We ran DFT (PBEsol) on Ag$_2$PbS$_3$ (space group #36) and found that its density is 5.851 g/cm^3, its nearest-neighbor distance averaged over all atoms is 2.485 angstrom, its cell parameter a is 12.37 angstrom, its lattice constant b is 7.079 angstrom, its c lattice constant is 6.730 angstrom and its Pb-site bond length averaged over the 4 nearest neighbours is 2.573 angstrom.
When AlInS$_2$ (space group #62) is calculated with DFT (PBEsol) (remark: without LO-TO splitting), the highest phonon wavenumber at q = 0 (without LO–TO splitting) is 549 cm-1.
We ran DFT (PBEsol) on monoclinic aluminum niobate and found that its formation energy per atom is -2.90 eV/atom.
When Al$_2$GaIn$_2$N$_5$ (space group #44) is calculated with DFT (PBEsol), the isotropic aggregate V$_P$ is 7.043 km/s, the shear sound speed (polycrystalline) is 3.819 km/s and the Θ$_D$ (elastic) is 546.9 K.